Computed values

We ran HSE06 on the F_{i}–F_{i} pair in wurtzite GaN (charge -1, spin 1/2, about Cs symmetry, nucleus: Ga with 4 N at 1.92 to 1.95 Å, 4.02 Å from the atom with the most spin, mean of 2 alike) and found that its nuclear quadrupole coupling constant (NQCC) of gallium-69 is -4.71 MHz, its η_EFG is 0.55, its ∫(ρ↑ − ρ↓) dV over the atom's Voronoi cell is 0.001 electrons, its atomic p spin population ρp (PAW sphere) is 0.001 electrons and its d-projected spin magnetization within the atom's PAW sphere is 0.001 electrons.